Calculated properties

Within DFT (PBEsol), CO3Zr4 (space group P2/m, no. 10) (on the lattice of Zr4CN3) is found to have an average DOS within approximately ±0.2 eV of the Fermi level of 0.367 states/eV per atom. Ca8CoPt (space group Fm-3m, no. 225) was studied in DFT (PBEsol), where its E_form equals -0.1 eV/atom. Within DFT-LDA, Sn2CGe (space group P63mc) (-3.6% biaxial strain in the (10-10) plane) (remark: without LO-TO splitting) is found to have a highest optical phonon frequency at Γ of 589 cm-1. Within HISS, CdHg4Se4Te (space group I-4m2, no. 119) is found to have an electron effective mass m* of 0.03 mₑ. CuAgHgSnS4 (space group I-4) (+0.75% biaxial strain in the (001) plane) was studied in PET-MAD-S 1.6 (machine-learned potential), where its minimum optical phonon frequency ω_min at the Γ point (imaginary modes negative) equals 34.55 cm-1. Al2O9Sr3Ti (space group P-3m1, no. 164) (+1% biaxial strain in the (0001) plane, other dimensions held) was studied in DFT (PBEsol), where its average DOS within approximately ±0.4 eV of the Fermi level equals 0.568 states/eV per atom, its strain energy equals 2.778 meV atom⁻¹ and its mean in-plane normal stress in the tension-positive convention equals 3.849 GPa. Within r2SCAN meta-GGA, IrMnNiV (space group Pmmm, no. 47) (+1% uniaxial strain along [100]) (remark: doubtful) is found to have a maximum distance from Ir to its first-shell neighbors of 2.654 angstrom and an average transverse strain of -0.351 %. Within r2SCAN meta-GGA, fluorite-type PtSn2 (space group Fm-3m) (-1% biaxial strain in the (111) plane) (remark: without LO-TO splitting) is found to have a highest optical phonon frequency at Γ of 146 cm-1. Within r2SCAN meta-GGA, HfIn2MgO6 (space group R3, no. 146) (-4.5% uniaxial strain along [11-20], other dimensions held) is found to have a minimum optical phonon frequency ω_min at the Γ point (imaginary modes negative) of 128.8 cm-1. Within B1WC, AlCdSSb (space group R3m, no. 160) is found to have a theoretical min. direct gap of 1.035 eV. Within r²SCAN+D3(BJ)-ATM, As2Ga6P3Sb (space group Cm, no. 8) is found to have a mean atomic volume of 22 Å³/atom. Within TASK, CaAgSeCl (space group R-3m) is found to have an electron effective mass m* of 0.57 mₑ. Within r2SCAN meta-GGA, LaO6PZr (space group P312, no. 149) is found to have an E_form of -3.1 eV/atom. Ag4CaP2 (space group Cmmm, no. 65) (+0.8% biaxial strain in the (001) plane) was studied in DFT-LDA, where its average DOS within approximately ±0.2 eV of the Fermi level equals 0.269 states/eV per atom. Within r²SCAN+D3(BJ)-ATM, Cs3CuF6 (space group P-1, no. 2) (at 6 GPa) is found to have a mean atomic volume of 18 Å³/atom. AlC2Mo2W (space group P6_3/mmc, no. 194) was studied in r2SCAN meta-GGA, where its average DOS within approximately ±0.4 eV of the Fermi level equals 0.641 states/eV per atom. Cu2Mo (space group P6/mmm, no. 191) was studied in rSCAN, where its mean atomic volume equals 13 Å³/atom. Within DFT (PBEsol), Au2MoRu2Ta (space group Amm2, no. 38) is found to have an average DOS within approximately ±0.4 eV of the Fermi level of 0.689 states/eV per atom and a maximum zone-centre phonon frequency ω_max of the modelled cell of 232.0 cm-1. Within DFT-LDA, Se2Zr3 (space group I4/mmm, no. 139) is found to have an average DOS within approximately ±0.2 eV of the Fermi level of 0.494 states/eV per atom. Experiment gives unstrained O2Si (phase not stated) a band gap of 9.0 eV (indirect). Within HSE06 hybrid DFT, O2Si (space group C2, no. 5) (-0.75% uniaxial strain along [100]) is found to have a theoretical band-gap energy of 7.5 eV. B2KO6Sb (space group R-3, no. 148) was studied in HSE06 hybrid DFT, where its theoretical band-gap energy equals 5.5 eV. Within SevenNet-l3i5 (machine-learned potential), MgO2S6Zn7 (space group P3m1, no. 156) is found to have a Hill-averaged shear modulus GH of 28.21 GPa, an E_VRH of 75.34 GPa, a C11 of 112.9 GPa, a C12 of 60.14 GPa, a C13 of 50.89 GPa and a C33 of 138.0 GPa. AgPd (space group I4_1/amd, no. 141) was studied in TM, where its average DOS within approximately ±0.2 eV of the Fermi level equals 0.352 states/eV per atom. S3SeSn2Zn2 (space group R3m, no. 160) was studied in PET-OMAD-S (machine-learned potential) (remark: without LO-TO splitting), where its highest optical phonon frequency at Γ equals 287 cm-1.